DFT results

Q: What does DFT (PBEsol) give for Ga substituting for Tl in Tl₂Pt₂O₇ (Fd-3m, no. 227) (1 of 8 replaced)?
A: The ΔE_sub is -1.9 eV.

Q: What does BEEF-vdW give for Cd substituting for Zn in Cu2ZnSnS4 (I-42m) (1 in 4) (remark: doubtful: it includes the strain energy of another functional's geometry)?
A: The ΔE_sub is 0.4 eV.